Simulation summary

Within r²SCAN, LaCu3Mo6As2S6 [R-3] is found to have a V/N of 17 Å3/atom.

Zr2CN [R-3m] was studied in r²SCAN, where its enthalpy of formation equals -1.5 eV atom⁻¹.

Mg5Al16O3 [I4mm] was studied in r²SCAN, where its crystallographic density Dx equals 2.76 g/cm3, its formation energy ΔEcp relative to the most competing phases equals 76 meV per atom, its cohesion energy equals 3.78 eV atom⁻¹ and its D(EF) equals 0.28 per eV per atom.

Within r²SCAN, Ta3WNi4B4 [Pmn2_1] is found to have an enthalpy of formation of -0.6 eV atom⁻¹.

1T-tantalum(IV) selenide [P-3m1] was studied in r²SCAN, where its principal plasma energy ratio ħω_p,mid/ħω_p,max equals 1, its flat-surface absorptance averaged over the solar spectrum equals 54 %, its visible light transmittance of a film 10 nm thick equals 68 %, its plasmonic quality factor −ε1/ε2 at 633 nm equals 0.22, its reflectance at 633 nm equals 49 % and its polarised reflectance contrast ΔR at 633 nm equals 37 points.

Cs2HgGe [Cmcm] was studied in r²SCAN, where its bulk modulus B equals 14 GPa.

CuAl4As3TeSe [Imm2] (temperature: 300, mass of: Se, mass: 127.6) was studied in Boltzmann equation in r2SCAN, with Se's mass set to 127.6, where its share of κ_lat due to interband phonon tunnelling at 300 K (r2SCAN, Boltzmann equation, mass substitution on one element) equals 0.73 %, its four-phonon scattering fraction for heat-carrying modes at 300 K from the Boltzmann transport equation with r2SCAN and an altered atomic mass for one element equals 16.9 %, its mean free path Λ50 at which the normalized cumulative κ_lat reaches 0.5 (r²SCAN BTE, one element's mass modified, T = 300 K) equals 67.5 nm, its lattice thermal conductivity along the a axis at 300 K from the Boltzmann transport equation in r2SCAN with the atomic mass of one element changed equals 14.45 W/(m K), its κL along b at 300 K (r2SCAN, phonon BTE, modified mass for one element) equals 14.87 W/(m K) and its lattice thermal conductivity along the c axis at 300 K (BTE, r2SCAN, one element's mass modified) equals 5.63 W/(m K).

HfSnO4 [Cmmm] was studied in GGA-PBEsol, where its V/N equals 12 Å3/atom.

In6Ga2SeS7 [Pm] was studied in r2SCAN+rVV10, where its crystallographic density Dx equals 5.02 g/cm3, its formation energy ΔEcp relative to the most competing phases equals 30 meV per atom and its cohesion energy equals 3.57 eV atom⁻¹.

Within GGA-PBEsol, CdIn [Pm-3m] is found to have a V/N of 24 Å3/atom.

W2Si3 [I4/mmm] was studied in r²SCAN, where its enthalpy of formation equals -0.1 eV atom⁻¹.

Within r²SCAN, Y3InBi4 [Pm-3m] is found to have a computed bandgap energy of 0.0 eV.

BaLa2ZnO5 [I4/mcm] was studied in r²SCAN, where its crystallographic density Dx equals 6.74 g/cm3, its formation energy ΔEcp relative to the most competing phases equals -18 meV per atom and its cohesion energy equals 5.91 eV atom⁻¹.

Within r²SCAN, HfTi2O(021) surface [Cmmm] is found to have an E_vac − EF of 3.8 eV.

Y2Te3S2(131) surface [Cmcm] was studied in r²SCAN (remark: perhaps lowered by a distortion), where its surface energy per unit area equals 0.1 J/m².

Within r²SCAN, ScTi2B4N [R3m] is found to have a crystallographic density Dx of 4.45 g/cm3, a cohesion energy of 6.66 eV atom⁻¹ and a D(EF) of 0.116 per eV per atom.